Simulation summary

Compound & Symmetry & System & Theory & Surface energy [J/m²] \\
\hline
orthorhombic CoTe$_{2}$ & Pnnm, #58 & (0 1 0) slab, top layer Te, then Co & r2SCAN & 0.45 \\
Gd3GaO6 & Cmc21 & (010) surface, ending in 2 O over O & r2SCAN & 1.75 \\
LiSr$_{2}$ReN$_{4}$ & P2$_{1}$/m, #11 & (1 0 $\bar{1}$) slab, top layer Li, then Sr & r2SCAN & 0.53 \\
Pd$_{3}$Bi & Pmma, #51 & (0 1 0) slab, top layer half a plane of PdBi, then 2 Pd & r2SCAN & 1.22 \\